GFN1-xTB (tight binding) run on BN (Fmm2), under uniaxial strain of -3% in the [010] direction, other dimensions fixed finished: lowest zone-centre optic mode frequency (negative when imaginary) = 633.2 cm⁻¹
DFT (LDA) run on AgCu (P3m1) (remark: doubtful: it includes the strain energy of another functional's geometry) finished: formation energy per atom = 0.1 eV/atom